DFT results

Q: What does DFT (LDA) give for a two-dimensional structure of TiMn₂S₆ (No. 12) (1L)?
A: The work function is 6.05 eV.

Task: estimate the DFT-r2SCAN result for a (100) film of TaCo2Ni (about 9 Å thick, with Ru for the outermost Co) (remark: doubtful).
Answer: work function 4.65 eV

Q: What does HSEsol give for a film with its surfaces parallel to the (101̄0) planes of Mg₅Bi (t_film ≈ 8 Å, surface ∥ parent {11-20}_hex, Al replacing the outermost Mg)?
A: The work function is 3.76 eV.

Q: What does DFT-PBEsol give for a (10-10) film of MgAl2B6 (about 14 Å thick ({11-20} on the underlying hexagonal axes), with Sn for the outermost Al) (remark: doubtful)?
A: The work function is 3.91 eV.

Task: estimate the DFT-r2SCAN result for a (110)-oriented surface of La₅Ag₄Cu (No. 123) (10.4-Å-thick slab).
Answer: work function 2.84 eV

Task: estimate the DFT (LDA) result for a (101)-oriented surface of U₂N₂Te (No. 139) (3.7-Å-thick slab).
Answer: work function 2.65 eV

Q: What does HISS give for the (101) surface of YGa6 (P4/nbm) (9.2 Å film)?
A: The work function is 4.38 eV.

Task: estimate the DFT-HSE06 result for a (110)-oriented surface of Pd₂AuZn (No. 225) (8.8-Å-thick slab).
Answer: work function 4.87 eV

Q: What does PBEsol+D3(BJ) give for a (010)-oriented surface of B₄PAs₂Sb (No. 8) (5.1-Å-thick slab)?
A: The work function is 5.49 eV.

Task: estimate the DFT-r2SCAN result for a (110)-oriented surface of BaLa₂Zn₃ (No. 123) (10.7-Å-thick slab).
Answer: work function 2.74 eV

Task: estimate the vdW-DF2 result for a (112̄0)-oriented surface of Ti₆GaC (No. 148) (11.6-Å-thick slab).
Answer: work function 3.89 eV

Q: What does DFT-PBEsol give for a (100)-oriented surface of Au₈Zn₂Sn (No. 12) (7.1-Å-thick slab) (remark: doubtful)?
A: The work function is 4.93 eV.

Task: estimate the DFT-PBEsol result for a film with its surfaces parallel to the (100) planes of Ba₃Pd₇In₂ (about 14 Å thick, orientation given in the ordered crystal's axes, with magnesium in place of the outermost indium) (remark: doubtful: a label or description may not fit the structure that was computed).
Answer: work function 3.27 eV

Q: What does DFT (LDA) give for a (100)-oriented surface of LaZnNiGe₂ (No. 119) (6.2-Å-thick slab)?
A: The work function is 4.07 eV.

Task: estimate the DFT (LDA) result for a (100)-oriented surface of Pt₈Al (No. 139) (12.4-Å-thick slab).
Answer: work function 5.26 eV

Task: estimate the DFT-r2SCAN result for a film with its surfaces parallel to the (100) planes of Ag₃Sn (t_film ≈ 9 Å, surface ∥ parent {11-20}_hex, Au replacing the outermost Ag).
Answer: work function 4.65 eV

Task: estimate the DFT-PBEsol result for a (112̄0)-oriented surface of PtPdSi₄ (No. 166) (8.2-Å-thick slab).
Answer: work function 4.71 eV

Task: estimate the DFT-HSE06 result for a (010)-oriented surface of Hf₂TiMoN₂ (No. 38) (14.9-Å-thick slab).
Answer: work function 3.69 eV

Task: estimate the DFT-r2SCAN result for a (001)-oriented surface of RhNi₅Cu₆ (No. 10) (18.4-Å-thick slab) (remark: doubtful).
Answer: work function 4.89 eV

Q: What does DFT-r2SCAN give for a (100)-oriented surface of WMo (No. 129) (6.7-Å-thick slab)?
A: The work function is 4.81 eV.

Task: estimate the DFT-PBEsol result for a (100)-oriented surface of Sc₂FeAl₄Ge₂ (No. 139) (8.0-Å-thick slab).
Answer: work function 4.23 eV

Q: What does vdW-DF3-opt1 give for a (111)-oriented surface of Ni₂Si (No. 225) (12.1-Å-thick slab)?
A: The work function is 4.78 eV.
When Ni2Si (Pnma) is measured, the work function is 4.94 eV.

Q: What does DFT-HSE06 give for a (112̄0)-oriented surface of LaY₄Se₅ (No. 166) (6.1-Å-thick slab)?
A: The work function is 2.59 eV.

Q: What does r2SCAN+D3(BJ) give for a two-dimensional structure of HfTe₂ (No. 166) (1L)?
A: The work function is 4.76 eV.

Task: estimate the DFT-r2SCAN result for a (112̄0)-oriented surface of TiCrC (No. 160) (5.9-Å-thick slab).
Answer: work function 3.27 eV

Task: estimate the DFT-PBEsol result for a (110)-oriented surface of HfNbIn (No. 107) (12.5-Å-thick slab).
Answer: work function 4.52 eV

Task: estimate the vdW-DF-cx result for a (101)-oriented surface of CaNi₂Cu₄ (No. 139) (11.3-Å-thick slab).
Answer: work function 4.51 eV

Q: What does DFT (LDA) give for a (010)-oriented surface of In₄AsSb₃ (No. 12) (6.2-Å-thick slab)?
A: The work function is 4.56 eV.

Q: What does DFT-PBEsol give for the (001) surface of Pd2Ag5 (C2/c) (11.0 Å film)?
A: The work function is 4.46 eV.

Task: estimate the DFT-PBEsol result for a (101̄0)-oriented surface of HfNi₃Ge₂ (No. 194) (10.5-Å-thick slab).
Answer: work function 4.76 eV

Task: estimate the DFT (LDA) result for a (110)-oriented surface of VS (No. 62) (8.3-Å-thick slab).
Answer: work function 4.63 eV

Task: estimate the r2SCAN+rVV10 result for a (112̄0)-oriented surface of CoAu₂CuSn₄ (No. 156) (4.1-Å-thick slab).
Answer: work function 4.42 eV